First-principles data

MACE-MPA-0 (machine-learned potential) gives a neutral Ti_Hf center in Hf3Zr3TiN8 (R-3m, no. 166) (30-atom supercell, elemental reference states) a formation energy of 0.7 eV. HSE06 predicts that an Al_As center in La4BiAs2 (P21/m, no. 11) (1 out of 8) has a density of states within about 0.4 eV of the Fermi level of 0.616 states/eV per atom. HSE12 predicts that a free-standing 2D crystal of Mo2SSeTe2 (remark: doubtful) has an ionization energy of 5.7 eV. SevenNet-0 (machine-learned potential) gives Nb2Au3 (I4/mmm, no. 139) a volume of 18 Å³ per atom. r2SCAN+SOC gives a neutral Se_Ta center in TaSe4 (C2/c, no. 15) (supercell of 30 atoms, under selenium-rich conditions) (remark: doubtful: it includes the strain energy of another functional's geometry) a formation energy of 2.5 eV. PBEsol predicts that a neutral V_La center in La2ZnGe (Fm-3m, no. 225) (32 atoms/cell) (remark: doubtful: the average over energy may be far from the value at the Fermi level itself, and can even change the other way) has a density of states within about 0.4 eV of the Fermi level of 0.714 states/eV per atom. r2SCAN predicts that Cu3SeSCl2 (C2, no. 5) has a density of states within about 0.4 eV of the Fermi level of 0.830 states/eV per atom and an energy of mixing from Cu3Se2Cl2 and Cu3S2Cl2 in the I213 structure of -0.539 meV/atom. PBEsol predicts that the (11-20) surface of BaZnGa (P63/mmc) (8.7 Å film) has a surface energy of 0.8 J/m². PBEsol gives Ca2SiGeO6 (Fm-3m, no. 225) a hole mass (harmonic mean over directions) of 0.881 m_e, a shear modulus (Hill average) of 141.8 GPa, a Young's modulus (Hill average) of 347.5 GPa, a highest zone-centre vibration of the computed cell of 896.3 cm⁻¹, a Poisson's ratio (Hill average) of 0.225 and a longitudinal speed of sound in a polycrystal of 9.210 km/s. r2SCAN gives a neutral V_As center in Ca2Rh3As (R-3m, no. 166) (24 atoms/cell) a mean outward shift of the defect site's first shell of neighbours of 0.052 Å and a largest shift of a host atom of 0.131 Å. LDA predicts that Mg4ZnSSe4 (P1) has an energy of mixing from Zn5SSe4 and Mg5SSe4 in the I-4 structure of 7.430 meV/atom. PBEsol predicts that TaNbVGe2 (Pmc21, no. 26) has a formation energy of -0.4 eV per atom. HISS gives the V5Pd (100) surface (C2/m, no. 12) (13.3 Å slab) a calculated band gap of 0.0 eV. HSE06 predicts that a La_Y center in Mg6YTi (P4/mmm, no. 123) (1 out of 4) has a density of states within about 0.4 eV of the Fermi level of 0.480 states/eV per atom, a spin polarisation near the Fermi level of -15.52 %, a net spin moment of the cell of 10.92 μB and a largest spin moment on one atom of 1.885 μB. PBEsol predicts that the HfPdAgAl (110) surface (F-43m, no. 216) (13.6 Å slab) has a surface energy of 1.6 J/m². HSE06 gives a (11-20) thin film of Cs2KI3 (t_film ≈ 10 Å, surface ∥ parent {110}_cubic, outermost Cs → Na) an electron affinity of 2.1 eV.